Calculated properties

| Formula | Case | Method | Remark | Result |
|---|---|---|---|---|
| clean Cu<sub>2</sub>O(111) surface | ordered monolayer of the sulfonic acid C6H6O3S (R-SO3H → RSO3* + H*, R = phenyl, H* on a surface anion), coverage 3.23 molecules nm⁻², 1 per surface cell | rev-vdW-DF2 | a non-stoichiometric surface may be more stable; includes a rearrangement of the surface | average number of bonds to the surface 1 per molecule; O(molecule)–Cu(surface) bond length 1.86 Å |
| bare Ta(110) | ordered monolayer of the phosphonic acid C6H7O3P (R-PO(OH)2 → RPO3H* + ½ H2, R = phenyl), 3.72 molecules per nm², 2 per cell | rev-vdW-DF2 | - | average number of bonds to the surface 3 per molecule; avg. bond length, adsorbate O to substrate Ta 2.25 Å |
| bare W(110) | ordered monolayer of the thiol C2H6S (R-SH → RS* + ½ H2, R = ethyl), 4.04 molecules per nm², 2 per cell | rev-vdW-DF2 | - | average number of bonds to the surface 3 per molecule; avg. bond length, adsorbate S to substrate W 2.47 Å |
| bare TiN(100) | ordered monolayer of the amine C6H7N (R-NH2 → RNH2*, R = phenyl), 3.74 molecules per nm², 1 per cell | rev-vdW-DF2 | - | average number of bonds to the surface 1 per molecule; N(molecule)–Ti(surface) bond length 2.35 Å |
| (0001) face of beta-Si<sub>3</sub>N<sub>4</sub> covered with 6.0 OH and 6.0 NH per nm² | ordered monolayer of the silanetriol C6H8O3Si (O-H* + R-Si(OH)3 → O-Si(OH)2R* + H2O, R = phenyl), coverage 2 molecules nm⁻², 1 per surface cell | rev-vdW-DF2 | the silanes aren't cross-linked | average number of bonds to the surface 1 per molecule; Si(molecule)–O(surface) bond length 1.63 Å |
| HfO<sub>2</sub>(001) (monoclinic, clean surface) | ordered monolayer of the phosphonic acid C6H7O3P (R-PO(OH)2 → RPO3H* + H*, R = phenyl, H* on a surface anion), coverage 2.53 molecules nm⁻², 2 per surface cell | rev-vdW-DF2 | protons moved, so the layer isn't quite the equation's product; includes a rearrangement of the surface | average number of bonds to the surface 4 per molecule; avg. bond length, adsorbate O to substrate Hf 2.24 Å |
| hydrogen-terminated silicon (111) surface with a single hydrogen atom on every outermost silicon atom | ordered monolayer of the alkene C8H8 (Si-H* + R-CH=CH2 → Si-CH2CH2R*, R = phenyl), coverage 3.13 molecules nm⁻², 2 per surface cell | rev-vdW-DF2 | - | average number of bonds to the surface 1 per molecule; avg. bond length, adsorbate C to substrate Si 1.91 Å |
| unmodified cobalt (0001) | ordered monolayer of the carboxylic acid C7H6O2 (R-COOH → RCOO* + ½ H2, R = phenyl), coverage 4.76 molecules nm⁻², 2 per surface cell | rev-vdW-DF2 | - | average number of bonds to the surface 2 per molecule; avg. bond length, adsorbate O to substrate Co 1.96 Å |
| pristine α-Al<sub>2</sub>O<sub>3</sub>(0001) | ordered monolayer of the amine C6H7N (R-NH2 → RNH2*, R = phenyl), coverage 5.11 molecules nm⁻², 2 per surface cell | rev-vdW-DF2 | - | average number of bonds to the surface 1 per molecule; avg. bond length, adsorbate N to substrate Al 2.06 Å |
| bare anatase TiO2(101) | ordered monolayer of the phosphonic acid C12H11O3P (R-PO(OH)2 → RPO3H* + H*, R = biphenyl-4-yl, H* on a surface anion), 2.58 molecules per nm², 1 per cell | rev-vdW-DF2 | - | average number of bonds to the surface 2 per molecule; avg. bond length, adsorbate O to substrate Ti 2.03 Å |
| bare monoclinic WO3(001) | ordered monolayer of the phosphonic acid C6H7O3P (R-PO(OH)2 → RPO3H* + H*, R = phenyl, H* on a surface anion), 1.84 molecules per nm², 1 per cell | rev-vdW-DF2 | protons moved, so the layer isn't quite the equation's product | average number of bonds to the surface 1 per molecule; O(molecule)–W(surface) bond length 2.12 Å |
| unmodified copper (100) | ordered monolayer of the thiol C2H6S (R-SH → RS* + ½ H2, R = ethyl), coverage 4.51 molecules nm⁻², 2 per surface cell | rev-vdW-DF2 | without the metal adatoms that real thiolates bind | average number of bonds to the surface 3 per molecule; avg. bond length, adsorbate S to substrate Cu 2.31 Å |
| bare Au(111) | ordered monolayer of the thiol C2H6S (R-SH → RS* + ½ H2, R = ethyl), 5.49 molecules per nm², 2 per cell | rev-vdW-DF2 | without the metal adatoms that real thiolates bind; without the herringbone reconstruction | average number of bonds to the surface 2 per molecule; avg. bond length, adsorbate S to substrate Au 2.50 Å |
| bare Pt(111) | ordered monolayer of the thiol C12H10S (R-SH → RS* + ½ H2, R = biphenyl-4-yl), 3.75 molecules per nm², 1 per cell | rev-vdW-DF2 | - | average number of bonds to the surface 3 per molecule; avg. bond length, adsorbate S to substrate Pt 2.51 Å |